First-principles data

GaLaPd4 [Cmmm] by DFT (r2SCAN) => elastic constant (C44) 26.0 GPa, elastic constant (C55) 63.5 GPa, elastic constant (C66) 35.3 GPa
AgLa2Ni3Sb4 [P-4m2] by DFT (r2SCAN) => plasma frequency 3.12 eV, rms Fermi velocity 4.61 ×10⁵ m/s, resistivity times mean free path 25.1 ×10⁻¹⁶ Ω m², lowest plasma frequency 2.70 eV, highest plasma frequency 3.31 eV, resistivity times mean free path along best axis 22.2 ×10⁻¹⁶ Ω m²
LiScSeS [R3m] by DFT (r2SCAN) => hole mass (in the ab plane) 0.44 m_e, hole mass (along c) 3.9 m_e
CdZnTeSe [R3m] by r²SCAN+rVV10 => formation energy -0.57 eV per atom
CoPrSi [P4/nmm] by DFT (r2SCAN) => states at the Fermi level 0.31 per eV per atom
Cs3InO3 [P21/c] by r²SCAN+rVV10 => bulk over shear modulus 3.00, longitudinal sound speed 3.07 km/s, transverse sound speed 1.48 km/s, mean sound speed 1.66 km/s, Debye temperature 170 K, minimum lattice thermal conductivity 0.40 W/(m K)
HfZn5 [Cmmm] by DFT (r2SCAN) => permittivity at 633 nm (ε1) -4.2, permittivity at 633 nm (ε2) 21
La2PdPtSi4 [Amm2] by DFT (r2SCAN) => unscreened plasma energy of free electrons 4.41 eV, least unscreened plasma energy over polarisations 3.24 eV, lowest plasmon 15.37 eV, plasmonic quality −ε1/ε2 at 633 nm 0.02, sunlight absorbed by an opaque piece 45 %, daylight through a 10 nm film 30 %
Mg3Sc2Zn3 [Pm] by DFT (r2SCAN) => states at the Fermi level 0.46 per eV per atom
GaRu4Ta3 [P4/mmm] by DFT (r2SCAN) => quadrupole coupling size (Ga) 3.26 MHz, highest NQR line (Ga) 1.63 MHz
CsCo(SeO4)2 [P-1] by hybrid DFT (HSE06) => sizes of the largest moments within atomic spheres (Co) 3.15 μB, sizes of the largest moments within atomic spheres (O) 0.10 μB
BaCa3Se4 [P4/mmm] by r²SCAN+rVV10 => mean electron effective mass 0.43 electron masses
CsKZrSe3 [C2/c] by r²SCAN+rVV10 => mean electron effective mass 1.90 electron masses
AsCdCeO [P4/nmm] by r²SCAN shifted to the HSE06 gap => calculated onset above band gap 0.11 eV, onset of direct absorption at 10 per μm 2.70 eV, direct absorption at 589 nm 8.3 per μm, efficiency of an ideal solar cell 0.5 μm thick by direct absorption 23.1 %
ZrGeAs [Pnma] by DFT (r2SCAN) => volume 19.0 Å³ per atom
AsBi3O7 [C2221] by DFT (r2SCAN) => mean electron effective mass 0.53 electron masses
CaZr4O9 [C2/m] by r²SCAN + spin-orbit coupling => r2SCAN gap with the coupling 2.38 eV
InNOZn [Pmc21] by DFT (r2SCAN) => gap slope with pressure 18.9 meV/GPa, calculated gap slope with log volume -2.55 eV, calculated least direct gap slope with log volume -2.35 eV, hydrostatic bulk modulus 135 GPa
AsCdIZn [R3m] by r²SCAN+rVV10 => calculated band gap 0.66 eV
ScMgZn [P-62m] by DFT (r2SCAN) => quadrupole coupling size (Mg) 2.94 MHz, highest NQR line (Mg) 0.836 MHz
F5KN2O2S [P21/m] by r²SCAN+rVV10 => mean Bader basin volume (K) 19.1 Å³, mean Bader basin volume (N) 9.0 Å³, mean Bader basin volume (S) 3.5 Å³, mean Bader basin volume (O) 14.0 Å³, mean Bader basin volume (F) 13.7 Å³
Ag3Cr2O8 [Cmce] by DFT (r2SCAN) => volume 13.4 Å³ per atom
Rb2NpNbO6 [Fm-3m] by DFT (r2SCAN) => formation energy -2.81 eV per atom
AsISrZn [R-3m] by r²SCAN+rVV10 => quadrupole coupling size (Zn) 2.12 MHz, highest NQR line (Zn) 0.635 MHz, field gradient Vzz (As) -5.50 ×10²¹ V/m², field gradient's asymmetry (As) 0.00, quadrupole coupling size (As) 41.4 MHz, highest NQR line (As) 20.7 MHz